| formula | space group | case | functional | remark | carbon-13 contact hyperfine coupling [MHz] | ¹³C anisotropic hyperfine parameter b (A∥ = a + 2b) [MHz] | net unpaired spin inside the atomic Voronoi polyhedron [electrons] | s-orbital spin population in the atom's PAW sphere [electrons] | PAW-sphere p spin population of the atom [electrons] |
|---|---|---|---|---|---|---|---|---|---|
| 4H-SiC | - | complex formed by a vanadium substitutional on silicon and a silicon-site vacancy, 4H polytype, charge -2, spin 1/2, on the hexagonal site of Si and the quasi-cubic site of Si, about C1 symmetry, nucleus: C with 4 Si at 1.87 to 1.91 Å, 2.93 Å from the atom with the most spin | HSE06 | the ground state is unsure | 13.4 | 3.18 | 0.029 | 0.002 | 0.016 |
| C | Fd-3m | As on C's site next to N on C's site, charge +1, spin 1/2, about Cs symmetry, nucleus: C with 3 C at 1.48 to 1.49 Å, with the most spin | HSE06 | - | 169 | 71.9 | 0.604 | 0.036 | 0.392 |